Calculated properties

Task: estimate the r2SCAN+rVV10 result for a single Ge adatom on bare GaN(10-10) (remark: this method missed its lab check on barriers; a lower site may have been missed; the adatom is metastable, as it's lower once it enters or rearranges the surface; relaxed in another spin state, of nearly the same energy; the program warned about an electronic state; assumes that the spin changes freely along the path).
Answer: hopping diffusion barrier in the second easiest direction 1.622 eV